formula & space group & method & result & experimental value \\
\hline
Cs2PtS2 & Immm, #71 & r2SCAN & mass per unit volume 5.97 g/cc; energy above the convex hull of competing phases -70 meV per atom; crystal binding energy relative to isolated atoms 3.69 eV/atom & - \\
CaCuSi & P63/mmc, #194 & r2SCAN & mass per unit volume 3.63 g/cc; energy above the convex hull of competing phases 11 meV per atom; crystal binding energy relative to isolated atoms 3.97 eV/atom; Fermi-level density of states 0.62 per eV per atom & - \\
Cu2Au & Pnma, #62 & r2SCAN & mass per unit volume 13.21 g/cc; energy above the convex hull of competing phases 8 meV per atom; crystal binding energy relative to isolated atoms 3.78 eV/atom; Fermi-level density of states 0.30 per eV per atom & - \\
MgCd2As2 & P-3m1 & r2SCAN & mass per unit volume 5.94 g/cc; energy above the convex hull of competing phases 43 meV per atom; crystal binding energy relative to isolated atoms 2.26 eV/atom & - \\
Li2CuAl & R-3m & r2SCAN+rVV10 & mass per unit volume 3.17 g/cc; crystal binding energy relative to isolated atoms 2.92 eV/atom; Fermi-level density of states 0.30 per eV per atom & - \\
Ag2BrCl & P4mm, #99 & vdW-DF-cx & mass per unit volume 6.29 g/cc; energy above the convex hull of competing phases 41 meV per atom & - \\
Na2SnSe3 & Cmc21, #36 & r2SCAN+rVV10 & mass per unit volume 3.65 g/cc; crystal binding energy relative to isolated atoms 3.20 eV/atom & Na2SnSe3 (orthorhombic): density 3.86 g/cm³ (single crystal, calculated from X-ray cell) \\
BaPb3Cl8 & Pm, #6 & r2SCAN+rVV10 & mass per unit volume 5.41 g/cc; energy above the convex hull of competing phases 4 meV per atom; crystal binding energy relative to isolated atoms 3.69 eV/atom & - \\
BaBi2Sb & P4/mmm, #123 & r2SCAN+rVV10 & mass per unit volume 8.68 g/cc; energy above the convex hull of competing phases 98 meV per atom; crystal binding energy relative to isolated atoms 3.08 eV/atom; Fermi-level density of states 0.50 per eV per atom & - \\
PbNbSe2 & P-6m2, #187 & r2SCAN+rVV10 & mass per unit volume 8.32 g/cc; crystal binding energy relative to isolated atoms 4.62 eV/atom; Fermi-level density of states 0.387 per eV per atom & - \\
KGeI3 & P21, #4 & r2SCAN+rVV10 & mass per unit volume 4.39 g/cc; crystal binding energy relative to isolated atoms 2.72 eV/atom & - \\
MgPdI6 & P312, #149 & optB86b-vdW & mass per unit volume 5.18 g/cc; energy above the convex hull of competing phases 37 meV per atom & - \\
ScZrCo4Si4 & P4/mmm, #123 & r2SCAN & mass per unit volume 6.03 g/cc; energy above the convex hull of competing phases -1 meV per atom; crystal binding energy relative to isolated atoms 5.46 eV/atom; Fermi-level density of states 0.40 per eV per atom & - \\
MgBe2As2 & P-3m1, #164 & r2SCAN & mass per unit volume 4.02 g/cc; energy above the convex hull of competing phases -64 meV per atom; crystal binding energy relative to isolated atoms 3.45 eV/atom & - \\
In5Sb & C2/m, #12 & r2SCAN+rVV10 & mass per unit volume 7.29 g/cc; Fermi-level density of states 0.41 per eV per atom & - \\
CaBeAl3 & I4mm, #107 & r2SCAN & mass per unit volume 2.36 g/cc; energy above the convex hull of competing phases 2 meV per atom; Fermi-level density of states 0.21 per eV per atom & - \\
montroydite (HgO) & Pnma & r2SCAN+D4 & mass per unit volume 10.99 g/cc; energy above the convex hull of competing phases -409 meV per atom & density 11080 kg/m³ (montroydite) \\
NbTe4Br & C2/c, #15 & r2SCAN+D4 & mass per unit volume 6.07 g/cc; energy above the convex hull of competing phases 19 meV per atom & - \\
BiTeCl & P63mc, #186 & vdW-DF3-opt2 & mass per unit volume 6.29 g/cc; energy above the convex hull of competing phases -36 meV per atom & - \\
PtBeSi3 & P3m1 & r2SCAN & mass per unit volume 5.59 g/cc; energy above the convex hull of competing phases 168 meV per atom; crystal binding energy relative to isolated atoms 4.88 eV/atom; Fermi-level density of states 0.36 per eV per atom & - \\
Y2AsTe & R-3m & r2SCAN+rVV10 & mass per unit volume 5.92 g/cc; energy above the convex hull of competing phases 13 meV per atom; crystal binding energy relative to isolated atoms 5.34 eV/atom; Fermi-level density of states 0.38 per eV per atom & - \\
Rb2Te2 & Pbam, #55 & r2SCAN+rVV10 & mass per unit volume 4.58 g/cc; energy above the convex hull of competing phases -26 meV per atom; crystal binding energy relative to isolated atoms 2.70 eV/atom & - \\
Nb5Pd4P4 & I4/m & r2SCAN & mass per unit volume 8.62 g/cc; energy above the convex hull of competing phases 18 meV per atom; crystal binding energy relative to isolated atoms 5.60 eV/atom; Fermi-level density of states 0.41 per eV per atom & - \\
Be5CN2 & I-4m2, #119 & r2SCAN & mass per unit volume 2.59 g/cc; energy above the convex hull of competing phases 110 meV per atom; crystal binding energy relative to isolated atoms 5.28 eV/atom & - \\
LuTaN2 & R3m, #160 & r2SCAN & mass per unit volume 13.60 g/cc; crystal binding energy relative to isolated atoms 7.07 eV/atom & - \\
BaIn2Te4 & Cccm, #66 & r2SCAN+rVV10 & mass per unit volume 5.51 g/cc; energy above the convex hull of competing phases -57 meV per atom; crystal binding energy relative to isolated atoms 3.46 eV/atom & - \\
TcPoS & F-43m & r2SCAN & mass per unit volume 8.15 g/cc; energy above the convex hull of competing phases -118 meV per atom; crystal binding energy relative to isolated atoms 4.30 eV/atom; Fermi-level density of states 0.11 per eV per atom & - \\
Mg6PtAl2 & P-62m, #189 & r2SCAN & mass per unit volume 3.77 g/cc; energy above the convex hull of competing phases 102 meV per atom; crystal binding energy relative to isolated atoms 2.82 eV/atom; Fermi-level density of states 0.36 per eV per atom & - \\
AlVO4 & P-1 & r2SCAN & mass per unit volume 3.33 g/cc; energy above the convex hull of competing phases -36 meV per atom; crystal binding energy relative to isolated atoms 6.13 eV/atom & - \\
TlCuCdSe2 & I-4m2, #119 & r2SCAN & mass per unit volume 7.30 g/cc; crystal binding energy relative to isolated atoms 2.84 eV/atom & - \\
CsBiSnSe3 & P3m1 & r2SCAN+rVV10 & mass per unit volume 6.13 g/cc; energy above the convex hull of competing phases 21 meV per atom; crystal binding energy relative to isolated atoms 3.24 eV/atom & - \\
RbWO3 & Pm-3m, #221 & r2SCAN & mass per unit volume 8.44 g/cc; energy above the convex hull of competing phases 83 meV per atom; crystal binding energy relative to isolated atoms 5.67 eV/atom; Fermi-level density of states 0.20 per eV per atom & - \\